First-principles data

low-density non-crystalline InGaZnO4 (mass density 4.75 g/cm³), Ga atom (bonded to 4 O at 1.81 to 1.95 Å), quenched structure 1, no defects by r2SCAN meta-GGA (remark: such values missed their lab check; a learned potential made the glass) => ⁷¹Ga quadrupole coupling constant (C_Q) 24.7 MHz, EFG tensor asymmetry 0.74
reaction CH2FCN(g) + e⁻ → CH2FC⁻(g, weakly bound fragment complex) + N(g), parent molecule: fluoroacetonitrile by B2GP-PLYP-D3(BJ)//ωB97X-D3(BJ) (remark: not checked against measurements) => thermochemical threshold at 0 K 4.29 eV